Formula; Space group; System; Method; Remark; ΔE_rxn per atom removed (overall reaction) [eV]
β-ZrF4(100) with one added ZrF4 unit; -; reaction Zr* + 4 F* + 2 HNMe2(g) → ZrF2(NMe2)2(g) + 2 HF(g) at the added Zr atom (originally bonded to 6 F), 1.54 nm² cell; RPBE//r²SCAN+rVV10; r2SCAN+rVV10 missed its lab check on which materials etch; 2.28
CuCl2 surface with (001) orientation; -; reaction Cu* + 2 Cl* + Hacac(g) → Cu vacancy + CuCl(acac)(g) + HCl(g) at a top Cu atom (originally bonded to 4 Cl), cell area 1.67 nm²; HSE06-D3(BJ)//r²SCAN+rVV10; "r2SCAN+rVV10 missed its lab check on which materials etch; a lower magnetic state may exist; its electronic state is in doubt"; 3.27
F-terminated α-Al2O3(0001) (10.2 F/nm²); -; reaction Al* + 3 F* + 3 H2(g) → Al vacancy + AlH3(g) + 3 HF(g) at a top Al atom (originally bonded to 3 F and 3 O), rebuilt surface geometry, in-plane cell area 1.37 nm²; ωB97M-V//r²SCAN+rVV10; "r2SCAN+rVV10 missed its lab check on which materials etch; the starting site has a lower form; the surface has many rebuilt forms, and lower ones may exist"; 9.63
bulk solid SrF2; Fm-3m; etch reaction SrF2(s) + 2 H(Me2amd)(g) → Sr(Me2amd)2(g) + 2 HF(g) (Me2amd = N,N'-dimethylacetamidinate); rev-vdW-DF2//r²SCAN+rVV10; only r2SCAN+rVV10 has a lab check's verdict; 5.10